{"compound": "wurtzite GaN", "space_group": "P63mc", "system": "Fe on Ga's site next to Sc on Ga's site, charge +1, spin 2, about C1 symmetry, nucleus: Ga with 4 N at 1.93 to 2.01 Å, 3.15 Å from the atom with the most spin", "method": "r2SCAN on HSE06 geometries", "CQ(⁶⁹Ga) [MHz]": 20.5, "integrated spin magnetization in the atom's Voronoi volume [electrons]": 0.007}